According to r²SCAN, K₃Ta₂O₇(001) in #139 has a surface energy per unit area of 0.23 J/m^2.
According to GW (G0W0 from r2SCAN), YSc3O6 in Ia-3 (start: r²SCAN) has a calculated energy gap of 6.25 eV.
At the RPBE level, GdNi₅(0001) in #191 (slab: large) shows a ΔE_O (RPBE) of -0.691 eV.
According to r²SCAN, Mo₄N₃(121) in #44 has a surface energy per unit area of 2.52 J/m^2.
According to r²SCAN, Ba₃Lu₄O₉(10-17) in #155 has a surface energy per unit area of 1.09 J/m^2.
According to RPA, on RPBE's structures, the (101) surface of HfIn in P4/mmm (sites: 1) has a RPA adsorption energy of H of -0.69 eV, an adsorption energy of OH in the random phase approximation of -1.77 eV and an E_ads(H) − E_ads(OH) (RPA) of 1.08 eV.
At the r2SCAN+rVV10 level, Sr₂GaSe₄ in #14 shows a volumetric mass density of 4.88 g/cm³, a ΔE vs. competing phases of 30 meV/atom and a cohesive energy per atom of 4.14 eV/atom.
At the r²SCAN level, Hf3Si2 in P4/mbm shows an elongation of the equilibrium morphology of 1, a Wulff shape flatness of 1.02, a ⟨γ⟩_Wulff of 2.183 J/m^2, a formation energy at a particle size of 5 nm of -0.539 eV/atom and an ECS sphericity of 0.96.
At the r2SCAN, from the elastic constants level, LiCr₂B₆ in #191 shows a compressional wave speed in the polycrystal of 10.48 km/s, a polycrystalline transverse sound velocity of 6.96 km/s and a ΘD (elastic) of 1125 K.
According to r2SCAN+U, Ca₃ScAlSi₃O₁₂ in #206 has a net magnetization of 0.00 μB/atom.
At the r²SCAN level, a neutral Ga vacancy in CdGa₂O₄ spinel (Ga-rich chemical potentials) shows an E_f of 9.26 eV.
At the r2SCAN+rVV10, averaged at 300 K level, Ca₂ZnS₃ in #9 shows an average hole effective mass of 0.93 m_e.